First-principles data

rhombohedral Li₈TaNb₇O₂₄ (space group R3) by r2SCAN meta-GGA -> theoretical Eg 4.01 eV
orthorhombic GaAl₃N₄ (space group Pmn2₁), nitrogen antisite on the gallium site (N_{Ga}), defect formation energy minimized over growth conditions by r2SCAN with HSE06 band edges -> defect formation energy at mid-gap 9.43 eV
L12 TiPd₃(100), a half-occupied layer of Pd termination above TiPd by r2SCAN meta-GGA -> specific surface energy 2.09 J m⁻²
hexagonal La2O3 (space group P-3m1), F on O's site next to Ge on La's site by HSE06 hybrid DFT -> binding energy for Fermi level at the host's own trapped hole's level (positive if bound) 0.25 eV, binding energy for Fermi energy at mid-gap (positive if bound) 0.25 eV, binding energy for Fermi energy at the conduction band edge (positive if bound) 1.70 eV
AgIn(Te₁₋ₓSₓ)₂ (x = 0.25) (space group I4̄2d), randomly mixed alloy by r2SCAN+rVV10 -> atomic volume 30.8 A^3/atom
monoclinic Au₂(Se₂O₅)(SeO₃)₂ (space group C2/c), chlorine-on-oxygen substitution (Cl_{O}), crystallographic site 8f, atomic coordinates (0.13, 0.05, 0.75) by r2SCAN with HSE06 band edges (remark: further charges may be stable) -> number of unpaired electrons per defect of charge +1 0.00, number of unpaired electrons per defect of charge 0 1
PbSe (space group Cmcm), (111) surface, ending in PbSe over PbSe, from the bulk band edges by r2SCAN+rVV10 -> E_vac − E_VBM 4.92 eV
eta-Ta2N3 (space group Pnma), (100) surface, ending in N over Ta and N by r2SCAN meta-GGA -> E_vac − EF 5.23 eV
monoclinic CsMoO₂(NO₃)₃(101̄) (space group C2), 2 O termination above O (out of ON), ON, N (out of ON) and O by r2SCAN meta-GGA -> specific surface energy 0.10 J m⁻²
orthorhombic RbNa₂BO₃ (space group Pmmn), chromium-on-sodium substitution (Cr_{Na}) by r2SCAN with HSE06 band edges -> spectral width of the emission at T = 300 K (e⁻ capture, initial q = +2) 0.84 eV
monoclinic AgSbSO₂F₆(101̄) (space group P2₁/c), 4 F termination above F by r2SCAN meta-GGA -> specific surface energy 0.12 J m⁻²
wurtzite CdS, chlorine-on-sulfur substitution (Cl_{S}), defect formation energy minimized over growth conditions by r2SCAN+rVV10 with HSE06 band edges (remark: further charges may be stable) -> defect formation energy at mid-gap -0.17 eV
K2ZrSi3O9 (space group P63/m), Tm on K's site by r2SCAN with HSE06 band edges (remark: further charges may be stable) -> 300 K emission peak width (FWHM) for capture of a VBM hole by the +1 charge state 0.69 eV
rock salt SrSe, arsenic-on-selenium substitution (As_{Se}), defect formation energy minimized over growth conditions by r2SCAN+rVV10 with HSE06 band edges -> defect formation energy at mid-gap 0.71 eV
monoclinic SrO₂ (space group C2/c), small electron polaron by r2SCAN meta-GGA -> EST 2.27 eV, level position below the CBM 3.89 eV, strain energy of the distorted lattice 1.62 eV, hopping barrier 0.48 eV
triclinic Ag₂S₂O₇(001) (space group P1̄), a half-occupied layer of O termination above a half-occupied layer of O and S, from the bulk band edges by r2SCAN meta-GGA -> E_vac − E_VBM 7.83 eV
tetragonal KNbF₆(110) (space group P4₂/mcm), F termination above 2 F, from the bulk band edges by HSE06 hybrid DFT -> electron affinity (EA) 3.39 eV
triclinic C₁₀H₁₆N₂O₇ (space group P1), nitrogen-site vacancy (V_{N}) by HSE06 hybrid DFT -> charge-state transition level (0/1+) referenced to the VBM 0.81 eV, charge-state transition level (0/1+) under the CBM 3.33 eV, charge-state transition level (1-/0) referenced to the VBM 2.68 eV, charge-state transition level (1-/0) under the CBM 1.46 eV
palmierite-type Ba₃V₂O₈, fluorine-on-oxygen substitution (F_{O}), multiplicity 6, Wyckoff letter c, fractional position 0, 0, 0.33 by r2SCAN with HSE06 band edges -> zero-phonon line for hole capture in charge state 0 3.93 eV, Franck–Condon relaxation energy on hole trapping by the 0 charge state 1.26 eV, avg. phonon energy (h⁺ capture at q = 0) 70 meV, Huang–Rhys factor (lower bound) for hole capture in the 0 charge state 18.0, classical NMP hole-capture barrier (initial charge state 0) 1.41 eV, photoluminescence peak energy for radiative recombination of a valence-band hole with the defect in charge state 0 2.67 eV
monoclinic Tl₂Hg₃S₄(201̄) (space group C2/c), S termination above Hg and Tl, from the bulk band edges by HSE06 hybrid DFT -> E_vac − E_VBM 5.95 eV
La3Pd4Zn4 (space group Immm), (100) surface, ending in La3Pd4Zn4 over La3Pd4Zn4 by r2SCAN meta-GGA -> half the trace of the surface stress tensor (tensile positive) 0.8 N/m
tetragonal MgGa₂SiAs₄ (space group I4̄2m), silicon antisite on the gallium site (Si_{Ga}) by HSE06 hybrid DFT -> charge-state transition level (0/1+) referenced to the VBM 1.54 eV, charge-state transition level (0/1+) under the CBM 0.01 eV
tetragonal Pr₂O₂Te(103) (space group I4/mmm), O termination above Pr₂Te, from the bulk band edges by HSE06 hybrid DFT (remark: 4f levels left out) -> electron affinity (EA) 2.17 eV
Hg0.114Zn0.886Te (space group F-43m), random alloy by HSE06 hybrid DFT -> theoretical band-gap energy (incl. SOC) 1.70 eV, theoretical band gap bowing parameter 0.78 eV